{"formula": "Zn replacing Al near the interface of an amorphous Al2O3 layer on amorphous InGa3Zn2O8", "case": "at a depth of 1.5 Å in amorphous Al2O3 from interface 1, 4-fold coordinated by O", "xc": "hybrid DFT (HSE06)", "remark": "one site in one model; the glass itself may hold the carrier; this method missed its lab check", "thermodynamic transition level ε(0/-1) relative to the valence band maximum of amorphous InGa3Zn2O8 [eV]": 0.73, "EC − Et (0/-1, a-InGa3Zn2O8) [eV]": 2.13, "thermodynamic transition level ε(0/-1) relative to the valence band maximum of amorphous Al2O3 [eV]": 0.45, "EC − Et (0/-1, a-Al2O3) [eV]": 4.99}
{"formula": "extra O atom at an interstitial site near the amorphous HfO2/amorphous InGa3Zn2O8 interface", "case": "a-HfO2 side, 3.4 Å from interface 2, nearest neighbors 2 Hf and 1 O (q = +2), 3 Hf (q = -2)", "xc": "TASK", "remark": "one site in one model; one charge is only metastable; the glass itself may hold the carrier; includes a wider rearrangement of the stack; not converged with the cell's size; the same calculation in HSE06 missed its lab check", "thermodynamic transition level ε(+2/+1) relative to the valence band maximum of amorphous InGa3Zn2O8 [eV]": -0.39}